We ran DFT-r2SCAN on tetragonal Nb2 Pd1 [P4/nmm, no. 129] and found that its density is 9.512 g/cc, its mean nearest-neighbor separation is 2.751 Å, its lattice parameter a is 3.303 Å, its unit-cell edge length c is 9.351 Å and its mean bond length between the Nb site and its 8 nearest neighbours is 2.829 Å.